| Crystal | Method | Formation energy [eV per atom] | lab value |
|---|---|---|---|
| CrB-type MnB | PBEsol | -0.51 | MnB (orthorhombic, Pnma): formation enthalpy = -75.3 kJ/mol, or -0.39 eV/atom (298.15 K) |